Relaxed structures from a DFT study of the reaction O-InCl2* + H2O → O-InCl(OH)* + HCl (co-reactant's ligand exchange; following O-H* + InCl3 → O-InCl2* + HCl; the grafted In is bonded to one O and two OH of the surface) on hydroxylated β-Ga2O3(010), with 5.8 terminal OH and 5.8 bridging OH per nm²

They can include metastable forms and reference structures, such as a clean host or a free molecule. Learned potentials proposed many of the starting structures, and made any amorphous part.

A slab (Cl2Ga48H33InO89), relaxed in r2SCAN+rVV10 with the first 64 atoms held:
173
Lattice="11.595 0 0 -2.9132 11.8541 0 0 0 27.5" pbc="T T F"
H 0.086 2.013 6
H 5.876 2.017 6.003
H 3.481 5.823 6.08
H 9.279 5.826 6.08
H 0.776 6.104 6.14
H 6.575 6.106 6.142
H 3.143 9.469 6.338
H 8.938 9.467 6.337
O 2.661 6.245 6.366
O 8.458 6.245 6.366
O -0.102 5.953 6.536
O 5.697 5.956 6.538
O 2.764 10.25 6.752
O 8.56 10.249 6.75
O -0.211 1.915 6.909
O 5.583 1.913 6.912
H -0.789 7.461 7.334
H 5.008 7.463 7.335
H 4.661 0.448 7.402
H 10.461 0.448 7.402
H -1.98 11.414 7.382
H 3.818 11.414 7.382
H 4.384 3.201 7.571
H 10.173 3.206 7.567
Ga 0.117 4.928 8.009
Ga 5.914 4.929 8.009
Ga 2.827 6.977 7.999
Ga 8.624 6.977 8
O 1.466 0.061 8.066
O 7.262 0.062 8.067
O -1.32 7.886 8.054
O 4.476 7.888 8.054
O 1.3 11.826 8.138
O 7.098 11.827 8.137
O 1.547 3.789 8.156
O 7.344 3.789 8.156
O 4.306 3.982 8.152
O 10.102 3.982 8.155
O 1.374 8.075 8.206
O 7.172 8.075 8.206
Ga 1.709 9.922 8.244
Ga 7.506 9.922 8.244
Ga 1.116 1.959 8.26
Ga 6.912 1.959 8.261
Ga 2.921 4.041 9.534
Ga 8.717 4.042 9.535
Ga 4.236 1.048 9.644
Ga 10.034 1.049 9.644
O 2.686 2.036 9.598
O 8.483 2.036 9.598
O 0.06 5.902 9.586
O 5.857 5.903 9.587
O 2.857 5.961 9.554
O 8.654 5.961 9.554
Ga -0.03 7.827 9.558
Ga 5.768 7.827 9.558
O 0.17 9.834 9.603
O 5.967 9.835 9.604
Ga -1.381 10.825 9.586
Ga 4.416 10.825 9.586
O 2.834 9.941 9.747
O 8.632 9.941 9.747
O 0.026 1.931 9.768
O 5.823 1.93 9.769
O 4.155 3.981 11.049
O 4.509 7.882 11.047
O 1.541 3.855 11.127
O 7.337 3.856 11.135
O 9.938 3.984 11.065
Ga -0.043 4.841 11.074
Ga 5.765 4.853 11.09
Ga 2.899 7.009 11.06
Ga 8.703 7.005 11.071
O -1.282 7.877 11.053
O 1.331 8.012 11.142
O 7.129 8.008 11.134
O 4.273 0.043 11.182
O 10.072 0.045 11.183
Ga 1.326 1.874 11.215
Ga 7.124 1.877 11.216
Ga 1.55 9.987 11.21
Ga 7.346 9.989 11.209
O -1.403 11.818 11.153
O 4.392 11.815 11.157
Ga 2.976 4.048 12.548
O 2.765 2.067 12.647
O 8.56 2.061 12.649
Ga 8.764 4.058 12.595
O 0.056 5.891 12.585
O 5.829 5.895 12.609
O 2.83 5.967 12.577
O 8.617 5.976 12.592
Ga -0.117 7.811 12.593
Ga 5.688 7.81 12.563
O 0.096 9.802 12.638
O 5.898 9.793 12.636
Ga 4.343 1.076 12.71
Ga 10.138 1.074 12.718
O 0.151 1.944 12.724
O 5.957 1.933 12.737
O 2.71 9.934 12.746
O 8.518 9.924 12.736
Ga -1.474 10.808 12.7
Ga 4.326 10.802 12.706
O 4.236 4.023 14.031
O 10.01 4.032 14.071
Ga 0.01 4.884 14.107
Ga 2.838 6.988 14.096
Ga 8.656 6.959 14.142
O -1.342 7.818 14.075
O 4.414 7.879 14.059
O 4.282 0.048 14.235
O 10.072 0.033 14.229
Ga 1.372 1.889 14.243
Ga 7.216 1.893 14.226
O 1.574 3.888 14.167
O 7.406 3.916 14.171
Ga 5.844 4.892 14.164
O 1.281 7.961 14.171
O 7.095 7.956 14.152
Ga 1.425 9.972 14.213
Ga 7.261 9.973 14.218
O -1.453 11.838 14.237
O 4.351 11.815 14.255
Ga 3.084 3.985 15.476
Ga 5.638 7.826 15.492
O 0.022 9.745 15.535
O 5.852 9.705 15.545
O 5.816 2.049 15.625
O 2.773 2.136 15.605
O 8.569 2.127 15.594
Ga 8.877 4.008 15.628
O 2.821 5.915 15.634
Ga -0.21 7.862 15.637
O 0.018 1.959 15.654
O 0.128 5.904 15.665
O 5.74 5.933 15.651
O 8.624 5.935 15.69
Ga 10.003 1.021 15.799
Ga 4.234 1.058 15.779
O 2.704 9.934 15.804
O 8.533 9.921 15.764
Ga -1.414 10.831 15.794
Ga 4.406 10.783 15.796
H 1.985 6.091 16.105
H -0.111 2.774 16.185
H -0.394 5.384 16.341
H 9.178 6.448 16.363
H 2.198 10.527 16.435
H 6.249 2.309 16.454
H 7.992 10.384 16.457
O 10.36 4.034 16.838
H 2.007 8.591 16.817
O -1.45 7.583 17.016
O 1.386 7.878 17.086
O 3.866 4.119 17.199
H -2.018 8.346 17.165
O 4.469 0.033 17.258
O 5.142 7.668 17.318
O 7.316 11.826 17.255
O 4.572 11.526 17.429
O -1.175 11.57 17.418
H 0.667 11.718 17.63
H 0.949 0.173 17.731
In 5.386 5.549 17.683
H 6.446 11.689 17.671
H 3.728 3.393 17.815
Cl 7.298 3.95 17.758
H 10.09 4.027 17.761
H 3.734 11.845 17.784
H 0.971 8.144 17.916
H 5.253 8.383 17.952
Cl 4.958 5.728 19.987

A slab (Cl2Ga48H33InO89), relaxed in r2SCAN+rVV10 with the first 64 atoms held:
173
Lattice="11.595 0 0 -2.9132 11.8541 0 0 0 27.5" pbc="T T F"
H 0.086 2.013 6
H 5.876 2.017 6.003
H 3.481 5.823 6.08
H 9.279 5.826 6.08
H 0.776 6.104 6.14
H 6.575 6.106 6.142
H 3.143 9.469 6.338
H 8.938 9.467 6.337
O 2.661 6.245 6.366
O 8.458 6.245 6.366
O -0.102 5.953 6.536
O 5.697 5.956 6.538
O 2.764 10.25 6.752
O 8.56 10.249 6.75
O -0.211 1.915 6.909
O 5.583 1.913 6.912
H -0.789 7.461 7.334
H 5.008 7.463 7.335
H 4.661 0.448 7.402
H 10.461 0.448 7.402
H -1.98 11.414 7.382
H 3.818 11.414 7.382
H 4.384 3.201 7.571
H 10.173 3.206 7.567
Ga 0.117 4.928 8.009
Ga 5.914 4.929 8.009
Ga 2.827 6.977 7.999
Ga 8.624 6.977 8
O 1.466 0.061 8.066
O 7.262 0.062 8.067
O -1.32 7.886 8.054
O 4.476 7.888 8.054
O 1.3 11.826 8.138
O 7.098 11.827 8.137
O 1.547 3.789 8.156
O 7.344 3.789 8.156
O 4.306 3.982 8.152
O 10.102 3.982 8.155
O 1.374 8.075 8.206
O 7.172 8.075 8.206
Ga 1.709 9.922 8.244
Ga 7.506 9.922 8.244
Ga 1.116 1.959 8.26
Ga 6.912 1.959 8.261
Ga 2.921 4.041 9.534
Ga 8.717 4.042 9.535
Ga 4.236 1.048 9.644
Ga 10.034 1.049 9.644
O 2.686 2.036 9.598
O 8.483 2.036 9.598
O 0.06 5.902 9.586
O 5.857 5.903 9.587
O 2.857 5.961 9.554
O 8.654 5.961 9.554
Ga -0.03 7.827 9.558
Ga 5.768 7.827 9.558
O 0.17 9.834 9.603
O 5.967 9.835 9.604
Ga -1.381 10.825 9.586
Ga 4.416 10.825 9.586
O 2.834 9.941 9.747
O 8.632 9.941 9.747
O 0.026 1.931 9.768
O 5.823 1.93 9.769
O 4.155 3.978 11.047
O 4.509 7.881 11.047
O 1.541 3.853 11.125
O 7.336 3.857 11.135
O 9.937 3.985 11.066
Ga -0.043 4.839 11.071
Ga 5.763 4.853 11.089
Ga 2.899 7.01 11.06
Ga 8.705 7.005 11.073
O -1.279 7.875 11.059
O 1.331 8.011 11.142
O 7.13 8.008 11.134
O 4.272 0.042 11.181
O 10.073 0.044 11.184
Ga 1.326 1.873 11.215
Ga 7.124 1.877 11.216
Ga 1.548 9.985 11.21
Ga 7.348 9.988 11.21
O -1.403 11.817 11.153
O 4.394 11.816 11.156
Ga 2.976 4.045 12.546
O 2.766 2.065 12.646
O 8.56 2.065 12.649
Ga 8.76 4.062 12.593
O 0.059 5.887 12.582
O 5.829 5.896 12.607
O 2.833 5.963 12.574
O 8.618 5.981 12.596
Ga -0.115 7.808 12.605
Ga 5.689 7.811 12.563
O 0.096 9.8 12.64
O 5.897 9.793 12.638
Ga 4.344 1.073 12.71
Ga 10.137 1.075 12.717
O 0.151 1.943 12.725
O 5.957 1.933 12.737
O 2.711 9.936 12.743
O 8.52 9.92 12.737
Ga -1.473 10.808 12.701
Ga 4.325 10.804 12.705
O 4.244 4.016 14.023
O 10.006 4.034 14.072
Ga 0.009 4.87 14.093
Ga 2.841 6.982 14.097
Ga 8.659 6.965 14.149
O -1.325 7.796 14.101
O 4.41 7.877 14.06
O 4.28 0.045 14.233
O 10.07 0.036 14.229
Ga 1.376 1.884 14.243
Ga 7.215 1.896 14.226
O 1.575 3.88 14.161
O 7.404 3.916 14.17
Ga 5.848 4.895 14.16
O 1.284 7.957 14.165
O 7.091 7.955 14.153
Ga 1.425 9.968 14.209
Ga 7.261 9.975 14.219
O -1.45 11.834 14.239
O 4.357 11.819 14.253
Ga 3.105 3.978 15.472
Ga 5.63 7.831 15.492
O 0.026 9.739 15.538
O 5.816 2.048 15.629
O 2.779 2.136 15.606
O 8.57 2.134 15.598
Ga 8.876 4.014 15.63
O 2.735 5.893 15.631
O 5.714 5.934 15.649
O 5.853 9.705 15.551
O 0.018 1.96 15.65
O 0.156 5.885 15.673
O 8.602 5.931 15.69
Ga -0.195 7.868 15.679
O 8.53 9.923 15.748
Ga 4.235 1.048 15.781
Ga 10.002 1.023 15.8
H 1.765 5.918 15.849
O 2.713 9.942 15.79
Ga -1.416 10.821 15.796
Ga 4.412 10.792 15.796
H -0.099 2.771 16.188
H -0.381 5.355 16.343
H 9.146 6.459 16.369
H 2.205 10.519 16.434
H 6.265 2.263 16.462
H 7.992 10.364 16.454
H 2.075 8.611 16.742
O 10.37 4.053 16.834
O -1.454 7.49 17.003
O 1.379 8.022 17.113
O 3.873 4.127 17.2
O 4.486 0.028 17.257
O 5.064 7.664 17.303
O 7.31 11.834 17.259
O 4.563 11.549 17.423
O -1.179 11.574 17.412
H 1.828 7.274 17.521
H -1.825 8.253 17.454
H 0.694 11.69 17.64
H 0.94 0.169 17.725
In 5.402 5.547 17.685
H 6.442 11.704 17.68
H 3.756 3.385 17.801
Cl 7.312 3.963 17.778
H 10.105 4.076 17.758
H 3.71 11.817 17.787
H 5.197 8.371 17.943
Cl 4.93 5.769 19.976

A slab (Cl2Ga48H33InO89), relaxed in r2SCAN+rVV10 with the first 64 atoms held:
173
Lattice="11.595 0 0 -2.9132 11.8541 0 0 0 27.5" pbc="T T F"
H 0.086 2.013 6
H 5.876 2.017 6.003
H 3.481 5.823 6.08
H 9.279 5.826 6.08
H 0.776 6.104 6.14
H 6.575 6.106 6.142
H 3.143 9.469 6.338
H 8.938 9.467 6.337
O 2.661 6.245 6.366
O 8.458 6.245 6.366
O -0.102 5.953 6.536
O 5.697 5.956 6.538
O 2.764 10.25 6.752
O 8.56 10.249 6.75
O -0.211 1.915 6.909
O 5.583 1.913 6.912
H -0.789 7.461 7.334
H 5.008 7.463 7.335
H 4.661 0.448 7.402
H 10.461 0.448 7.402
H -1.98 11.414 7.382
H 3.818 11.414 7.382
H 4.384 3.201 7.571
H 10.173 3.206 7.567
Ga 0.117 4.928 8.009
Ga 5.914 4.929 8.009
Ga 2.827 6.977 7.999
Ga 8.624 6.977 8
O 1.466 0.061 8.066
O 7.262 0.062 8.067
O -1.32 7.886 8.054
O 4.476 7.888 8.054
O 1.3 11.826 8.138
O 7.098 11.827 8.137
O 1.547 3.789 8.156
O 7.344 3.789 8.156
O 4.306 3.982 8.152
O 10.102 3.982 8.155
O 1.374 8.075 8.206
O 7.172 8.075 8.206
Ga 1.709 9.922 8.244
Ga 7.506 9.922 8.244
Ga 1.116 1.959 8.26
Ga 6.912 1.959 8.261
Ga 2.921 4.041 9.534
Ga 8.717 4.042 9.535
Ga 4.236 1.048 9.644
Ga 10.034 1.049 9.644
O 2.686 2.036 9.598
O 8.483 2.036 9.598
O 0.06 5.902 9.586
O 5.857 5.903 9.587
O 2.857 5.961 9.554
O 8.654 5.961 9.554
Ga -0.03 7.827 9.558
Ga 5.768 7.827 9.558
O 0.17 9.834 9.603
O 5.967 9.835 9.604
Ga -1.381 10.825 9.586
Ga 4.416 10.825 9.586
O 2.834 9.941 9.747
O 8.632 9.941 9.747
O 0.026 1.931 9.768
O 5.823 1.93 9.769
O -1.286 7.884 11.042
O 1.544 3.858 11.132
O 7.336 3.856 11.137
O 4.145 3.995 11.065
O 9.938 3.981 11.067
Ga -0.041 4.834 11.069
Ga 5.761 4.856 11.094
Ga 2.903 6.994 11.077
Ga 8.7 7.01 11.062
O 4.509 7.874 11.052
O 1.336 8.006 11.135
O 7.124 8.004 11.134
O -1.398 11.817 11.145
O 4.281 0.045 11.187
O 10.068 0.047 11.183
Ga 1.336 1.878 11.206
Ga 7.117 1.881 11.221
Ga 1.559 9.989 11.212
Ga 7.337 9.986 11.202
O 4.393 11.822 11.153
O 2.773 2.057 12.629
Ga 2.982 4.056 12.59
Ga 8.761 4.057 12.593
O 0.043 5.893 12.578
O 5.822 5.883 12.622
O 2.823 5.983 12.614
O 8.616 5.969 12.578
Ga -0.097 7.807 12.557
Ga 5.675 7.805 12.576
O 0.116 9.786 12.64
O 5.897 9.799 12.629
Ga 4.356 1.069 12.726
Ga 10.142 1.071 12.717
O 0.155 1.941 12.721
O 5.963 1.946 12.749
O 8.568 2.072 12.661
O 2.727 9.921 12.738
O 8.508 9.933 12.72
Ga -1.464 10.775 12.668
Ga 4.33 10.81 12.702
O -1.39 7.861 14.006
O 4.184 4.022 14.096
O 10.029 4.041 14.073
Ga 0.037 4.873 14.094
Ga 8.626 6.963 14.11
O 4.426 7.888 14.091
O 7.091 7.971 14.128
O 4.316 0.029 14.243
O 10.089 0.064 14.248
Ga 1.415 1.852 14.185
Ga 7.248 1.905 14.243
O 1.577 3.881 14.15
O 7.406 3.924 14.199
Ga 5.802 4.863 14.174
Ga 2.86 6.986 14.157
O 1.273 7.953 14.187
Ga 1.472 9.964 14.229
Ga 7.257 10.001 14.202
O -1.413 11.791 14.196
O 4.387 11.832 14.241
O 2.78 2.062 15.534
Ga 5.702 7.845 15.506
Ga -0.298 7.897 15.518
O 5.867 9.73 15.533
O 5.886 1.967 15.638
O 8.628 2.172 15.63
Ga 2.989 3.939 15.587
Ga 8.933 4.036 15.626
O 0.133 5.976 15.625
O 5.713 5.951 15.625
O 0.059 9.734 15.6
O 0.126 1.931 15.691
O 2.785 5.924 15.715
O 8.614 5.962 15.672
O 2.772 9.871 15.733
O 8.559 9.891 15.723
Ga 4.265 1.046 15.797
Ga 10.063 1.063 15.827
Ga -1.402 10.83 15.771
Ga 4.413 10.804 15.785
H 1.851 6.007 16.006
H -0.428 5.504 16.31
H 0.694 1.649 16.433
H 9.139 6.464 16.36
H 8.006 10.298 16.432
H 6.194 2.393 16.451
H 2.245 10.247 16.471
O 10.322 4.208 16.934
O 4.226 3.823 17.039
O -1.325 7.542 17.022
H 0.511 3.882 17.135
O 1.492 3.944 17.241
O 4.458 0.048 17.292
O -1.372 11.785 17.31
O 7.336 11.845 17.276
O 5.683 7.671 17.402
H -1.714 8.313 17.443
O 4.584 11.514 17.43
In 5.346 5.557 17.64
H -2.238 11.745 17.744
H 6.455 11.713 17.672
H 0.679 11.767 17.708
H 6.662 0.002 17.773
H 3.784 3.456 17.814
H 9.923 4.408 17.788
H 1.668 4.582 17.946
Cl 7.321 4.169 18.006
H 5.397 8.388 17.976
Cl 3.838 5.804 19.471

A slab (Cl2Ga48H31InO88), relaxed in r2SCAN+rVV10 with the first 64 atoms held:
170
Lattice="11.595 0 0 -2.9132 11.8541 0 0 0 27.5" pbc="T T F"
H 0.086 2.013 6
H 5.876 2.017 6.003
H 3.481 5.823 6.08
H 9.279 5.826 6.08
H 0.776 6.104 6.14
H 6.575 6.106 6.142
H 3.143 9.469 6.338
H 8.938 9.467 6.337
O 2.661 6.245 6.366
O 8.458 6.245 6.366
O -0.102 5.953 6.536
O 5.697 5.956 6.538
O 2.764 10.25 6.752
O 8.56 10.249 6.75
O -0.211 1.915 6.909
O 5.583 1.913 6.912
H -0.789 7.461 7.334
H 5.008 7.463 7.335
H 4.661 0.448 7.402
H 10.461 0.448 7.402
H -1.98 11.414 7.382
H 3.818 11.414 7.382
H 4.384 3.201 7.571
H 10.173 3.206 7.567
Ga 0.117 4.928 8.009
Ga 5.914 4.929 8.009
Ga 2.827 6.977 7.999
Ga 8.624 6.977 8
O 1.466 0.061 8.066
O 7.262 0.062 8.067
O -1.32 7.886 8.054
O 4.476 7.888 8.054
O 1.3 11.826 8.138
O 7.098 11.827 8.137
O 1.547 3.789 8.156
O 7.344 3.789 8.156
O 4.306 3.982 8.152
O 10.102 3.982 8.155
O 1.374 8.075 8.206
O 7.172 8.075 8.206
Ga 1.709 9.922 8.244
Ga 7.506 9.922 8.244
Ga 1.116 1.959 8.26
Ga 6.912 1.959 8.261
Ga 2.921 4.041 9.534
Ga 8.717 4.042 9.535
Ga 4.236 1.048 9.644
Ga 10.034 1.049 9.644
O 2.686 2.036 9.598
O 8.483 2.036 9.598
O 0.06 5.902 9.586
O 5.857 5.903 9.587
O 2.857 5.961 9.554
O 8.654 5.961 9.554
Ga -0.03 7.827 9.558
Ga 5.768 7.827 9.558
O 0.17 9.834 9.603
O 5.967 9.835 9.604
Ga -1.381 10.825 9.586
Ga 4.416 10.825 9.586
O 2.834 9.941 9.747
O 8.632 9.941 9.747
O 0.026 1.931 9.768
O 5.823 1.93 9.769
O -1.286 7.88 11.043
O 4.506 7.877 11.049
O 1.541 3.854 11.131
O 7.336 3.854 11.135
O 4.151 3.987 11.051
O 9.939 3.98 11.065
Ga -0.044 4.835 11.069
Ga 5.764 4.852 11.089
Ga 2.9 7 11.07
Ga 8.699 7.009 11.065
O 1.333 8.01 11.138
O 7.126 8.008 11.133
O 4.276 0.047 11.188
O 10.072 0.047 11.184
Ga 1.33 1.871 11.218
Ga 7.122 1.878 11.218
Ga 1.553 9.992 11.211
Ga 7.344 9.989 11.207
O -1.4 11.815 11.155
O 4.393 11.818 11.154
O 2.769 2.064 12.649
Ga 2.976 4.049 12.554
Ga 8.765 4.054 12.593
O 0.049 5.891 12.578
O 5.83 5.894 12.608
O 2.824 5.971 12.596
O 8.613 5.97 12.58
Ga -0.107 7.811 12.562
Ga 5.678 7.809 12.569
O 0.103 9.797 12.648
O 5.896 9.791 12.631
Ga 4.347 1.071 12.727
Ga 10.143 1.075 12.719
O 0.16 1.937 12.732
O 5.96 1.937 12.742
O 8.565 2.066 12.652
O 2.717 9.925 12.739
O 8.517 9.927 12.73
Ga -1.47 10.803 12.702
Ga 4.328 10.805 12.703
O 4.243 4.016 14.024
O -1.383 7.836 14.02
O 10.016 4.051 14.072
Ga 0.026 4.875 14.093
Ga 2.844 6.985 14.132
Ga 8.627 6.951 14.123
O 4.419 7.868 14.078
O 7.084 7.953 14.142
O 10.08 0.036 14.228
Ga 7.222 1.895 14.233
O 1.582 3.885 14.173
O 7.416 3.925 14.18
Ga 5.846 4.891 14.161
O 1.262 7.943 14.174
Ga 1.458 9.965 14.226
Ga 7.261 9.981 14.213
O -1.435 11.818 14.248
O 4.362 11.822 14.245
O 4.288 0.039 14.25
Ga 1.387 1.876 14.251
Ga 3.12 3.972 15.485
Ga 5.664 7.833 15.506
Ga -0.286 7.879 15.531
O 5.855 9.716 15.533
O 5.83 2.039 15.628
O 2.786 2.126 15.599
O 8.589 2.135 15.595
Ga 8.894 4.012 15.635
O 0.164 5.944 15.647
O 5.711 5.927 15.647
O 0.059 9.718 15.581
O 0.023 1.954 15.653
O 2.761 5.901 15.668
O 8.637 5.955 15.688
O 2.763 9.849 15.72
O 8.553 9.898 15.729
Ga 4.247 1.039 15.812
Ga 10.01 1.012 15.806
Ga -1.396 10.816 15.808
Ga 4.399 10.787 15.786
H 1.815 5.961 15.942
H -0.1 2.775 16.176
H -0.363 5.427 16.33
H 9.166 6.454 16.374
H 8.013 10.306 16.449
H 6.262 2.276 16.464
H 2.239 10.218 16.463
O 10.409 4.077 16.811
O -1.3 7.533 17.036
O 4.005 4.045 17.154
O 4.489 0.048 17.3
O 7.312 11.822 17.263
O 5.471 7.657 17.378
O -1.207 11.549 17.436
O 4.534 11.538 17.415
H -1.627 8.309 17.5
H 0.892 0.121 17.731
H 10.16 4.083 17.741
In 5.458 5.531 17.693
H 0.704 11.735 17.7
H 6.444 11.69 17.681
Cl 7.393 3.985 17.779
H 3.67 11.8 17.762
H 3.668 3.498 17.871
H 5.381 8.388 17.995
Cl 4.793 5.634 19.942

A slab (ClGa48H32InO89), relaxed in r2SCAN+rVV10 with the first 64 atoms held:
171
Lattice="11.595 0 0 -2.9132 11.8541 0 0 0 27.5" pbc="T T F"
H 0.086 2.013 6
H 5.876 2.017 6.003
H 3.481 5.823 6.08
H 9.279 5.826 6.08
H 0.776 6.104 6.14
H 6.575 6.106 6.142
H 3.143 9.469 6.338
H 8.938 9.467 6.337
O 2.661 6.245 6.366
O 8.458 6.245 6.366
O -0.102 5.953 6.536
O 5.697 5.956 6.538
O 2.764 10.25 6.752
O 8.56 10.249 6.75
O -0.211 1.915 6.909
O 5.583 1.913 6.912
H -0.789 7.461 7.334
H 5.008 7.463 7.335
H 4.661 0.448 7.402
H 10.461 0.448 7.402
H -1.98 11.414 7.382
H 3.818 11.414 7.382
H 4.384 3.201 7.571
H 10.173 3.206 7.567
Ga 0.117 4.928 8.009
Ga 5.914 4.929 8.009
Ga 2.827 6.977 7.999
Ga 8.624 6.977 8
O 1.466 0.061 8.066
O 7.262 0.062 8.067
O -1.32 7.886 8.054
O 4.476 7.888 8.054
O 1.3 11.826 8.138
O 7.098 11.827 8.137
O 1.547 3.789 8.156
O 7.344 3.789 8.156
O 4.306 3.982 8.152
O 10.102 3.982 8.155
O 1.374 8.075 8.206
O 7.172 8.075 8.206
Ga 1.709 9.922 8.244
Ga 7.506 9.922 8.244
Ga 1.116 1.959 8.26
Ga 6.912 1.959 8.261
Ga 2.921 4.041 9.534
Ga 8.717 4.042 9.535
Ga 4.236 1.048 9.644
Ga 10.034 1.049 9.644
O 2.686 2.036 9.598
O 8.483 2.036 9.598
O 0.06 5.902 9.586
O 5.857 5.903 9.587
O 2.857 5.961 9.554
O 8.654 5.961 9.554
Ga -0.03 7.827 9.558
Ga 5.768 7.827 9.558
O 0.17 9.834 9.603
O 5.967 9.835 9.604
Ga -1.381 10.825 9.586
Ga 4.416 10.825 9.586
O 2.834 9.941 9.747
O 8.632 9.941 9.747
O 0.026 1.931 9.768
O 5.823 1.93 9.769
O -1.285 7.875 11.044
O 4.504 7.887 11.049
O 1.539 3.854 11.133
O 7.337 3.853 11.133
O 4.146 3.981 11.052
O 9.936 3.984 11.074
Ga -0.045 4.838 11.073
Ga 5.763 4.84 11.073
Ga 2.903 6.998 11.072
Ga 8.697 7.006 11.067
O 1.333 8.005 11.14
O 7.127 8.012 11.134
O 4.395 11.821 11.149
O 4.276 0.045 11.186
O 10.075 0.045 11.184
Ga 1.326 1.872 11.221
Ga 7.127 1.881 11.217
Ga 1.551 9.989 11.209
Ga 7.351 9.989 11.21
O -1.4 11.816 11.156
O 8.573 2.061 12.648
Ga 2.969 4.045 12.561
Ga 8.773 4.055 12.617
O 0.05 5.883 12.589
O 5.824 5.902 12.576
O 2.836 5.971 12.601
O 8.608 5.975 12.586
Ga -0.104 7.804 12.562
Ga 5.675 7.815 12.57
O 0.104 9.795 12.645
O 5.898 9.795 12.638
Ga 4.349 1.07 12.721
Ga 10.148 1.072 12.718
O 0.161 1.942 12.741
O 5.962 1.933 12.742
O 2.767 2.058 12.653
O 2.72 9.92 12.735
O 8.52 9.934 12.735
Ga -1.466 10.809 12.707
Ga 4.327 10.804 12.69
O 4.256 3.983 14.014
O -1.372 7.847 14.021
O 9.988 4.068 14.118
Ga 0.015 4.857 14.104
Ga 5.854 4.871 14.097
Ga 2.856 6.983 14.138
Ga 8.635 6.968 14.12
O 4.428 7.876 14.094
O 7.086 7.971 14.138
O 4.28 0.028 14.238
O 10.09 0.032 14.231
Ga 7.234 1.9 14.226
O 1.591 3.885 14.18
O 7.411 3.908 14.153
O 1.274 7.943 14.176
Ga 1.458 9.957 14.217
Ga 7.255 9.98 14.218
O 4.379 11.816 14.227
Ga 1.404 1.892 14.261
O -1.43 11.829 14.256
Ga 3.174 3.991 15.51
Ga 5.69 7.815 15.517
Ga -0.271 7.872 15.531
O 2.82 2.147 15.621
O 8.594 2.125 15.6
O 0.17 5.941 15.649
O 5.719 5.912 15.566
O 0.063 9.718 15.577
O 5.848 9.709 15.582
O 0.046 1.959 15.673
O 5.888 1.96 15.7
Ga 8.828 4.036 15.715
O 2.762 5.893 15.669
O 8.635 6.017 15.699
O 2.761 9.853 15.731
O 8.549 9.899 15.731
Ga 4.258 1.024 15.799
Ga 10.026 1.028 15.793
Ga -1.395 10.809 15.803
Ga 4.394 10.792 15.769
H 1.807 5.939 15.924
H -0.095 2.786 16.184
H -0.363 5.414 16.326
H 6.449 1.638 16.432
H 9.179 6.512 16.373
H 2.217 10.234 16.454
H 8.012 10.304 16.453
O 10.421 4.087 16.819
O -1.262 7.553 17.057
O 4.106 4.118 17.161
O 7.547 4.148 17.211
O 4.442 0.024 17.297
O 4.396 11.788 17.293
O 7.287 11.836 17.263
O 5.68 7.527 17.394
O -1.22 11.522 17.444
H -1.574 8.342 17.509
In 5.839 5.361 17.56
H 0.895 0.131 17.725
H 7.547 3.343 17.739
H 0.641 11.718 17.669
H 3.538 11.708 17.737
H 6.418 11.723 17.676
H 3.939 3.417 17.799
H 10.214 4.153 17.756
H 5.774 8.228 18.043
Cl 5.753 5.143 19.898
